| Formula | Space group | Case | Functional | Remark | Highest zone-center phonon frequency [cm-1] |
|---|---|---|---|---|---|
| Pb2BiInS5 | Cmc21, orthorhombic | on the lattice of Ba2BiInS5 | DFT-r2SCAN | without LO-TO splitting | 333 |
| Al4Se4BrClI2 | P1, triclinic | - | r2SCAN+D3(BJ) | without LO-TO splitting | 536 |
| half-Heusler LiZnN | - | - | DFT (LDA) | without LO-TO splitting | 506 |
| Ba2Sc2Si2O | I4/mmm | - | DFT-PBEsol | without LO-TO splitting | 373 |
| PbCd3S4 | Cm, monoclinic | +3% biaxial strain in the (100) plane, other dimensions held | MACE-MPA-0 (machine-learned potential) | without LO-TO splitting | 259 |
| FeNi7 | Fm-3m, cubic | - | DFT-HSE06 | without LO-TO splitting | 299 |
| FeCoAl2 | Fm-3m, cubic | at 15 GPa | DFT-r2SCAN | without LO-TO splitting | 418 |
| In3GaAlAs5 | Cm, monoclinic | - | DFT-PBEsol | without LO-TO splitting | 339 |
| MgAg2GeS4 | P-42m, tetragonal | - | PET-OMAD-S (machine-learned potential) | without LO-TO splitting | 352 |
| GaAl2NP2 | Imm2, orthorhombic | at 6 GPa | DFT-r2SCAN | without LO-TO splitting | 747 |
| WRu3N4 | Pmm2, orthorhombic | - | DFT-PBEsol | without LO-TO splitting | 712 |
| HfSiGe2O8 | Cmmm | - | PET-MAD-S 1.6 (machine-learned potential) | without LO-TO splitting | 875 |